Computed values

MnCrF4 (I41md) by r2SCAN+U → magnetic moment per atom 0.67 μB/atom
V-Mo compound VMo3 (Fm-3m, no. 225) by r²SCAN → magnetic moment per atom 0.00 μB/atom